Calculated properties

r2SCAN predicts that Cs2PdHg2Cl8 (cesium palladium mercury chloride) in C2/m, #12 (remark: doubtful: it includes the strain energy of another functional's geometry) has a formation energy of -1.28 eV/atom.

HSE06 gives Ge2PtSe2Te2 in C2/m, #12 (remark: doubtful: it includes the strain energy of another functional's geometry) a formation energy of -0.30 eV/atom.